DFT results

Crystal & Case & Theory & Remark & Desorption energy (E$_{des}$) of the etch product [eV] \\
\hline
fluorinated m-ZrO$_2$($\bar{1}$11) with 18.0 F/nm² & reaction Zr(CH3)4* → Zr vacancy + Zr(CH3)4(g) at a top Zr atom (originally bonded to 6 F; already out on the surface, 6.4 Å from its lattice site), in a rebuilt form of the surface, 1.33 nm² cell & rev-vdW-DF2//r²SCAN+rVV10 & not checked against measurements; the surface has many rebuilt forms, and lower ones may exist; the surface is metastable, as it has a lower form & 1.35 \\
fluorinated (0001)-oriented alpha-phase Al$_2$O$_3$, fluorine areal density 10.2×10¹⁴ cm⁻² & reaction Al(SCH3)* + 2 F* → Al vacancy + AlF2(SCH3)(g) at a top Al atom (originally bonded to 3 F and 3 O), in a rebuilt form of the surface, 1.37 nm² cell & r²SCAN+rVV10 & not checked against measurements; the surface has many rebuilt forms, and lower ones may exist & 5.51 \\